Calculated properties

Crystal	System	Theory	Remark	⁵⁹Co nuclear quadrupole coupling constant [MHz]	EFG asymmetry parameter η
rutile TiO2	Co_Ti defect, charge +2, spin 3/2, about Cs symmetry, nucleus: Co with 6 O at 1.81 to 1.91 Å, part of the defect, 1.83 Å from the atom with the most spin	hybrid DFT (HSE06)	not checked against measurements; a lower, rearranged state exists	53.1	0.51